crystal; space group; case; functional; result
Lu2ThWO8; I-4; -; r²SCAN; "density 9.53 g/cm³; energy above competing phases 81 meV/atom; cohesive energy 7.20 eV/atom"
LiAlS2; I-42d; -; HSEsol; volume 19.5 Å³/atom
KI3; I-4m2; -; GGA-PBE; "density 3.05 g/cm³; energy above competing phases 10 meV/atom; cohesive energy 1.95 eV/atom"
NaMnP2O7; C2; element: Na; r²SCAN+U; energy above rivals once emptied of Na 38 meV per atom